Task: estimate the r2SCAN result for Mo at the (10-13)[1-210] symmetric tilt grain boundary in hcp Ru (one solute atom per 0.67 nm²) (remark: this method missed its lab check).
Answer: segregation energy at the preferred site with respect to the substitutional position in bulk Ru (negative = exothermic) -0.27 eV